First-principles data

LaY3O6 [Pm] / GGA-PBE / calculated direct gap Eg,dir 4.000 eV